Calculated properties

According to DFT (PBEsol), the Mg-La-Y-Al compound MgLaYAl [F4̄3m] has an enthalpy of formation of -0.27 eV atom⁻¹.

According to DFT (r2SCAN), Cs₃NbO₂S₂ [Imm2] has an enthalpy of formation of -1.94 eV atom⁻¹.